Compound & System & Functional & Remark & Band shift due to the defect at cation plane 7, relative to E$_F$ [eV] & Band shift due to the defect at cation plane 8, relative to E$_F$ [eV] \\
\hline
a shorted capacitor of wurtzite AlN (0001) between Al(111) electrodes & 8 cation planes thick, fcc Al strained to fit the film, abrupt single-domain model, polarized from bottom to top, with one N vacancy in the outermost layer at the top interface, one per 58 Å², neutral cell, planes counted from the interface that the polarization points away from & r2SCAN+rVV10 & not checked against measurements; an electrode reconstructed & -0.15 & -0.18 \\
a shorted capacitor of polar (Pca21) Hf0.5Zr0.5O2 (001) between Ti-ended TiN(111) electrodes & 8 cation planes thick, ordered alloy, rock-salt TiN strained to fit the film, abrupt single-domain model, polarization counted from cubic fluorite, polarized from bottom to top, with one added O atom between cation planes 7 and 8 from the bottom, one per 79 Å², neutral cell, planes counted from the interface that the polarization points away from & r2SCAN+rVV10 & not checked against measurements; the added atom left the layer that it was put in; the film became distorted at an interface & -0.12 & -0.03 \\